Computed values

PBE0-D3(BJ) predicts that the gas-phase reaction SnCl4(C2H4) → SnCl4 + C2H4 (remark: a ligand is only loosely held) has a minimum Sn-C distance to the leaving ligand in the reactant of 3.814 angstrom, a max. Sn-C bond length, leaving ligand in reactant of 3.819 angstrom, a Σ(Wiberg-Mayer bond orders) to the leaving ligand of 0.00, a Σq_Bader over the atoms of the leaving ligand, reactant state of 0.01 e and an electronic dissociation energy to frozen fragments of 17 kJ/mol.